DFT results

Task: estimate the GGA-PBE result for the (11-20) surface of FePd (R-3m) (8.2 Å film).
Answer: surface energy σ 1.64 J m-2

Task: estimate the GGA-PBEsol result for A15 Zr$_{3}$Sn (Pm$\bar{3}$n, No. 223).
Answer: N(E) within ~0.4 eV of E$_{F}$ 1.264 states/eV per atom